First-principles data

Task: estimate the r2SCAN+rVV10 result for Sn5TeSe4 (I4).
Answer: mean electron mass 0.20 electron masses

Task: estimate the r2SCAN+rVV10 result for orthorhombic FrAgMgS$_2$ (francium silver magnesium sulfide) (Cmme, no. 67).
Answer: mean electron mass 0.48 electron masses